Computed values

[GGA-PBEsol] Ga5N2As2Sb (space group R3m), Si_As (site 1 of 2), 1 in 8: substitutional energy = 0.86 eV
[HSE] Ta2Mo3S5Se5 (space group P1), Bi substituting for Mo (next to 4 S and 2 Se), 1 in 6 (remark: doubtful: it includes the strain energy of another functional's geometry): substitutional energy = 4.88 eV
[rVV10] SnS2 (space group C2/m), Bi substituting for S, 1 in 24: substitutional energy = 1.34 eV
[AM05] HfRhGe (space group P31m), Ga_Ge (next to 3 Hf and 6 Rh), 1 in 9 (remark: doubtful: it includes the strain energy of another functional's geometry): substitutional energy = 0.05 eV
[SOGGA] InTe (space group Fm-3m), S_Te, 1 in 16 (remark: doubtful): substitutional energy = -0.03 eV
[rev-vdW-DF2] MoWS2Te2 (space group P-6m2), Nb substituting for Mo, 1 in 4: substitutional energy = -0.37 eV
[SevenNet-l3i5 (machine-learned potential)] Sc3GaCN (space group P-3m1), Ge_Ga, 1 in 6: substitutional energy = -0.37 eV
[TM] Ga4AlP2Sb3 (space group Cm), Se substituting for P (next to 1 Al and 3 Ga), 1 in 6 (remark: doubtful: it includes the strain energy of another functional's geometry): substitutional energy = 0.05 eV
[PET-OMat-S (machine-learned potential)] La6GeAs3S2 (space group P-1), Al_As (site 2 of 2), 1 in 9: substitutional energy = 3.51 eV
[HSE] Ca4Rh3H12 (space group Im-3m), N substituting for H (1-fold site), 1 in 24 (remark: doubtful): substitutional energy = 0.79 eV
[r²SCAN] WAlO4 (space group C2/m), Bi_W, 1 in 8: substitutional energy = 5.76 eV
[r2SCAN+SOC] zeta-Cu10Sn3 (space group P63/m), Pb_Sn, 1 in 6 (remark: doubtful: it includes the strain energy of another functional's geometry): substitutional energy = 0.81 eV
[vdW-DF3-opt2] A15 V3Ir, W_Ir, 1 in 8 (remark: doubtful: it includes the strain energy of another functional's geometry): substitutional energy = 1.74 eV
[MACE-MPA-0 (machine-learned potential)] SrAgTeF (space group P4/nmm), Bi substituting for Te, 1 in 8: substitutional energy = 1.40 eV
[GGA-PBEsol] AgIBr2 (space group C2/m), Zn_Ag, 1 in 8: substitutional energy = -0.45 eV
[GGA-PBEsol] ScCu3Ga2 (space group P63/mmc), Ti_Sc, 1 in 6: substitutional energy = 0.66 eV
[BEEF-vdW] Mn2CoAl (space group F-43m), Ga_Mn (next to 4 Co and 4 Mn), 1 in 16: substitutional energy = -0.57 eV
[PET-OMat-S (machine-learned potential)] LaNi6Ge4 (space group P-6m2), In substituting for Ge (9-fold site), 1 in 12: substitutional energy = 1.12 eV
[r²SCAN] Fe4Pt4Ni5 (space group P-1), Ga_Ni (next to 4 Fe and 8 Ni), 1 in 10 (remark: doubtful: it includes the strain energy of another functional's geometry): substitutional energy = -0.06 eV
[r²SCAN] CaLaPd5P2 (space group P4/mmm), Zr substituting for La, 1 in 4: substitutional energy = 1.91 eV
[r²SCAN] Ba3In2P4 (space group C2/c), As_P (site 1 of 2), 1 in 16: substitutional energy = -0.19 eV
[HSE] ZrIr2In (space group P4/mmm), Ta_Zr, 1 in 8: substitutional energy = 1.42 eV
[OFR2] B20 PdAl, Cu_Pd, 1 in 16 (remark: doubtful: it includes the strain energy of another functional's geometry): substitutional energy = 1.12 eV
[PET-OMat-S (machine-learned potential)] Hg3Zn5Te8 (space group Cm), Cu substituting for Zn (site 3 of 4), 1 in 10: substitutional energy = 0.79 eV